RPBE ΔSCF on r²SCAN+rVV10 geometries run on Pt(111)-(2×2) with 0.25 ML of O in fcc sites, Ru atom (in C9H9O3Ru; bonded to 7 C, and to Pt of the surface) of the adsorbed product of the step Ru(dmbd)(CO)3 → C9H9O3Ru* + H* (Ru(dmbd)(CO)3 dissociates at a C-H bond of one of the diene's methyls; dmbd = 2,3-dimethylbutadiene), coverage 0.94 per nm² (remark: not checked against measurements; the program warned about the relaxation's electronic state; the product may have lower forms; less sure for a transition metal in a compound) finished: core-level Ru 3d5/2 binding-energy shift (relative to Ru bonded to 7 C in gaseous Ru(dmbd)(CO)3, after adding the adsorbate-free surface's work function) = -1.16 eV
r²SCAN ΔSCF on r²SCAN+rVV10 geometries run on pristine RuAl(110), surface Ru atom (bonded to 6 Al and 4 Ru, and to 2 C of the adsorbate; 0.1 Å above the adsorbate-free surface's top heavy atom; one of 2 alike) beside intact adsorbed Pt(MeCp)Me3, coverage 1.00 per nm² (remark: its lab check passed, but had no case like this; partly dissociated, with a bond stretched by over 18%; at best metastable, as a reacted form is lower) finished: core-level Ru 3d5/2 binding-energy shift (relative to the substrate's own line) = 0.20 eV, initial-state part of the Ru 3d5/2 shift (relative to the substrate's own line) = 0.14 eV, final-state (screening) part of the Ru 3d5/2 shift (relative to the substrate's own line) = 0.06 eV